Calculated properties

Y4Zn3Al intermetallic (R-3m) by DFT-LDA => electronic density of states near the Fermi level (within about 0.2 eV) 0.942 states/eV per atom
LaAu3Al3, (100) film, about 9 Å thick (on the ordered crystal's own axes), with In for the outermost Al by HSE => electronic density of states near the Fermi level (within about 0.2 eV) 0.459 states/eV per atom